Sb at the (101̄1)[12̄10] symmetric tilt grain boundary of hcp Ru, one solute atom per 0.66 nm² by GGA-PBEsol (remark: the same calculation in r2SCAN missed its lab check) → segregation energy at the most stable site, relative to a substitutional site in bulk Ru (negative = favorable segregation) -0.33 eV
S at the coincidence interface of Ru(0001) with N-terminated TiN(111), substituting on the most compressed Ru site, one solute atom per 1.01 nm², matched at 16:13 surface cells, rotated by 13.9°, TiN strained by 0.3% and 0.3% by r²SCAN (remark: not checked against measurements; an idealized interface, with no sites tried inside the TiN) → dopant or impurity segregation energy, bulk Ru substitutional site as zero (negative if trapped) -1.56 eV
Ag at the Ru(0001)/Ta-terminated WC-type TaN(0001) coincidence interface, substituting for Ru 3.3 Å from the interface plane, one solute atom per 1.01 nm², matched at 16:13 surface cells, rotated by 13.9°, TaN strained by 2.2% and 2.2% by r²SCAN (remark: not checked against measurements; an idealized interface, with no sites tried inside the TaN) → dopant or impurity segregation energy, bulk Ru substitutional site as zero (negative if trapped) -0.23 eV
S dopant at the coincidence-matched Ru(0001)–Ti(0001) heterointerface, one solute atom per 1.01 nm², matched at 16:13 surface cells, rotated by 13.9°, Ti strained by 2.2% and 2.2% by GGA-PBEsol (remark: not checked against measurements; an idealized interface, with no sites tried inside the Ti) → segregation energy at the most stable site, relative to a substitutional site in bulk Ru (negative = favorable segregation) -3.11 eV
F at the coincidence-site-lattice interface Ru(0001)/β-Si₃N₄(0001), one solute atom per 1.58 nm², matched at 25:3 surface cells, rotated by 30°, Si3N4 strained by 2.6% and 2.6% by GGA-PBEsol (remark: not checked against measurements; an idealized interface, with no sites tried inside the Si3N4) → segregation energy at the most stable site, relative to a substitutional site in bulk Ru (negative = favorable segregation) -4.05 eV
interfacial Ga at coincident Ru(0001)/low-quartz SiO₂(0001) (O-terminated), one solute atom per 0.82 nm², matched at 13:4 surface cells, rotated by 13.9°, SiO2 strained by -0.9% and -0.9% by GGA-PBEsol (remark: not checked against measurements; an idealized interface, with no sites tried inside the SiO2) → segregation energy at the most stable site, relative to a substitutional site in bulk Ru (negative = favorable segregation) -0.90 eV